DFT results

Q: What does r2SCAN+rVV10 give for Mg substituting for Zn at the 180° domain wall on (213̄0) in wurtzite ZnO (an IDB* with a kink every 2½ cells, whose step moves those kinks, charge 0, one defect per 89 Å² of wall)?
A: The min. Mg bond length (most stable DW site) is 1.94 Å, the QTAIM (Bader) net charge of Mg at its lowest-energy position at the domain wall is 1.74 e, the shortest Mg bond length in the preferred domain is 1.96 Å and the Bader charge of Mg in its preferred domain is 1.74 e.